When the gas-phase reaction Al(C2H5)2F → Al(C2H5)2 + F is calculated with ωB97M(2)//PBE0-D3(BJ) (remark: not checked against measurements), the molar enthalpy of reaction at 298 K is 665.7 kJ/mol.

We ran PW6B95-D3(BJ)//ωB97X-D3(BJ) on the gas-phase reaction MoCl5 + Si(O)(OSiH3)2 → Mo(OSiCl(OSiH3)2)Cl4 (second reactant: a molecular model of a silanone, which is an Si=O; surface modeled: silica) (remark: not checked against measurements) and found that its enthalpy change from reactants to products at 298 K is -321.8 kJ/mol.